With r2SCAN, we obtain for an O atom (of a hydroxyl; neighbours Zn at 2.09 Å (which has 4 O), In at 2.11 Å (5 O), In at 2.27 Å (5 O); H at 0.970 Å; 0.97 Å from the defect) at an O vacancy holding two H (charge +2; as one H on metal and a hydroxyl; the missing O was bonded to 1 In, 1 Ga and 1 Zn; nearest metals Zn at 1.9 Å, In at 2.1 Å, Ga at 2.7 Å, Zn at 3.4 Å and Zn at 3.4 Å) in a-InGaZnO4 at a low density of 5.53 g/cm³ (remark: such values missed their lab check; a learned potential made the glass) a quadrupole coupling C_Q of ¹⁷O of -6.71 MHz and a field-gradient asymmetry η of 0.53.